We ran PET-OMAD-S (machine-learned potential) on Sn₃Ge₄S₃Te₄ (space group Cm, No. 8) and found that its E_f is -0.23 eV/atom.